## cubic Ba3Fe2O5Br2 (I213, no. 199)
r²SCAN+U+rVV10, with faces that a learned potential relaxed and DFT didn't results
formation energy of a 5 nm particle, from slabs that a learned potential relaxed and DFT didn't: -2.330 eV per atom

## Zn2SnSiP4 (I-4)
r²SCAN+rVV10, with faces that a learned potential relaxed and DFT didn't results
formation energy of a 5 nm particle, from slabs that a learned potential relaxed and DFT didn't: -0.144 eV per atom